Calculated properties

Hf1 Li1 Na1 O6 W1 (space group R3) by HSEsol (remark: doubtful: it includes the strain energy of another functional's geometry) => energy of mixing from Li2HfWO6 and Na2HfWO6 in the R3 structure 21.21 meV/atom